Simulation summary

N6NbSc5 [C2/m, No. 12] was studied in r²SCAN, where its density equals 4.99 g cm⁻³, its energy relative to competing phases equals 26 meV atom⁻¹, its cohesive energy (E_coh) equals 6.66 eV/atom and its density of states at the Fermi energy equals 0.20 per eV per atom. Within r²SCAN, AlSr2Zn [R3m, No. 160] is found to have a calculated energy gap of 0.0 eV.